Calculations on Ca substituting for K in KNbO3 in P4mm (25% Ca) with Hartree-Fock yield a computed widest gap in the density of states around EF of 8.745 eV and a computed energy gap between occupied and unoccupied states of 0.000 eV.

With DSH, we obtain for Bi substituting for Te in MgTe in R-3m (1 in 14) a computed widest gap in the density of states around EF of 1.562 eV, a computed energy gap between occupied and unoccupied states of 1.496 eV, a total magnetization of the cell of 1 μB and a maximum local spin moment of 0.317 μB. As measured, undoped MgTe (phase not stated) has a band gap of 3.49 eV.